formula	symmetry	system	functional	remark	result
Ti3NbFe2	P4/mmm	(110) surface, 6.2 Å film	r2SCAN meta-GGA	-	average nearest-neighbor distance 2.502 angstrom; z_max − z_min of the slab's atomic positions 4.293 angstrom; shortest nearest-neighbor distance 2.361 angstrom
orthorhombic PtSi	Pnma	Nb substituting for Si, 1 in 16	rev-vdW-DF2	doubtful: it includes the strain energy of another functional's geometry	energy of substitution 1.5 eV
Ga2In3As4Sb	Cm, #8	(010) slab, 8.5 Å slab	r2SCAN meta-GGA	-	surface energy per unit area 0.6 J/m^2
In2CuAgS4	I-42m, #121	(100) slab, 11.3 Å slab	r2SCAN meta-GGA	-	average nearest-neighbor distance 2.353 angstrom; z_max − z_min of the slab's atomic positions 11.88 angstrom; shortest nearest-neighbor distance 2.218 angstrom
NaCaClBr2	Cmcm	(100) surface, 4.1 Å film	HSE06 hybrid DFT	-	EA 2.5 eV
AuPt	Pmmn, #59	-	PET-OMAD-S (machine-learned potential)	-	volume per atom 16 Å³/atom
TiZr2Hf2Se10	P3m1, #156	-	sX-LDA	-	theoretical maximum gap around the Fermi energy 0.497 eV; theoretical electronic gap between occupied and empty levels 0.497 eV
Pd3Pt3Mo	P6_3/m, #176	(0001) slab, 6.7 Å slab	HSE06 hybrid DFT	-	theoretical band gap 0.0 eV